Simulation summary

GaSiAs (1 0 1) in P2_12_12_1 by r2SCAN (remark: may be polar) => surface energy 0.79 J/m2
ordered Hf0.5Ti0.5O2 (0 1 0) in P2/c by r2SCAN => surface energy 1.97 J/m2
LaAcO2Te (0 1 0) in Pmmn by r2SCAN+rVV10 (remark: may be polar) => surface energy 1.72 J/m2
CaGa2N2 in Pnnm, (031) surface by r2SCAN => surface energy 1.33 J/m2